Simulation summary

compound  case  theory  remark  dissociation energy at 0 K [eV]
gas-phase dissociation Zr(OMe)4(NH3)⁺ → Zr(OMe)4 + NH3⁺  -  ωB97M-V//ωB97X-D3(BJ)  not checked against measurements  2.55
the gas-phase dissociation SeH(OMe)⁺ → SeH⁺ + OCH3  -  ωB97M-V//ωB97X-D3(BJ)  not checked against measurements  3.16
gas-phase dissociation Rh(hfac)(cod)⁻ → Rh(cod)⁻ + hfac  cod: 1,5-cyclooctadiene, hfac: hexafluoroacetylacetonato  ωB97M-V//ωB97X-D3(BJ)  not checked against measurements; a ground state's spin is unsure  6.10
the gas-phase dissociation SnH3(tBu)⁻ → SnH3 + tBu⁻  -  ωB97M-V//ωB97X-D3(BJ)  not checked against measurements; the ion is at best metastable  2.19